crystal  space group  system  method  remark  result
a-InGaZnO (In:Ga:Zn = 3:2:1)  -  In atom (bonded to 6 O at 2.06 to 2.40 Å), undefected host, quenched structure no. 3  LAK on r²SCAN geometries  such values missed their lab check, which had only other elements; a learned potential made the glass  ¹¹⁵In nuclear quadrupole coupling constant (C_Q) -203 MHz
a Ga dangling bond (backed by three N) near the interface of SiO2 on the polar faces of Al0.25Ga0.75N  -  0.6 Å into the Al0.25Ga0.75N from interface 1, the metal face, (0001), of Al0.25Ga0.75N against SiO2, total charge 0, reaction: Ga• + H2O → Ga-OH + H  r2SCAN  one path at one site in one model; the released atom ends up bonded, not free; more than one step, with one saddle converged; not checked against measurements  activation barrier in the forward direction 1.62 eV
silicon (100)-(2×1) surface, dimer dangling bonds each saturated by one H  -  reaction Si-H* + NiCp2 → Si-Ni(C5H5)* + CpH (ligand exchange on a hydrogen-ended surface), surface supercell of 1.18 nm²  r²SCAN+rVV10  not checked against measurements; includes a rearrangement after desorption  desorption energy of the gaseous product -0.04 eV
rhombohedral LaAlO3  R-3c  vacancy of O next to a vacancy of O, charge +2, atom: O with 2 Al at 1.83 to 1.93 Å and 4 La at 2.60 to 2.84 Å, 2.6 Å from the defect  HSE06 ΔSCF on r²SCAN geometries  such values missed their lab check  O 1s core-level shift relative to the perfect crystal 0.41 eV
surface reaction SiHCH₂CHCH₂(a) → CH₂CHCH₂(a) + SiH(a) on NiSi(010) terminated by both Ni and Si atoms (cell with b < a < c)  -  -  RPBE//rev-vdW-DF2  -  forward barrier Ea,fwd, referenced to the adsorbed reactant 0.93 eV
H-covered 4H-SiC(11-20)  -  reaction NH3(g) + H* → NH2* + H2(g) (exchange with a surface group; the two bonds swap partners) at a surface Si atom, 1.07 nm² cell  HSE06-D3(BJ)//r²SCAN+rVV10 with a ωB97M-V cluster correction  not checked against measurements  activation energy from the adsorbed state 2.39 eV; TS energy relative to isolated reactants 2.22 eV; reverse energy barrier from the product state before desorption 2.67 eV; overall Ea (max. rise from any state to a later state, incl. desorption) 2.39 eV
WSSe bilayer sliding from AbA BcB to AbA CaC stacking, lower layer S-W-Se and upper layer Se-W-S from the bottom  -  compressive normal stress of 1 GPa across the layers, letters run bottom to top, capital letters denote anions  optB86b-vdW  the same calculation in r2SCAN+rVV10 missed its lab check; sensitive to the choice of valence shells  shear domain wall width (Frenkel-Kontorova model) 3.71 nm
breakup of surface-bound (CH₃)₂NNH₂ into adsorbed N(CH₃)₂ and NH₂ fragments on the (0001) face of ruthenium already carrying 4.9 C₂H₅ per square nanometer  -  A = 1.02 nm²  harmonic transition-state theory on rev-vdW-DF2  this method missed its lab check on clean surfaces' barriers; the layer has a lower arrangement that the search missed; the barrier may be too high, as the path starts above the reactants' lowest state; the search may have missed a lower arrangement of the layer; any barrier to entering the layer is left out; may be too fast, as any rise to the separated fragments isn't counted  base-10 logarithm of the reaction probability per incident gas molecule at 300 °C, if not blocked by the layer -3.9